Calculated properties

With HSE06, we obtain for the (110) Au3PdHf2 surface (P4mm) (7.4 Å thick film) (remark: doubtful: it includes the strain energy of another functional's geometry) a surface energy per unit area of 1.51 J m⁻².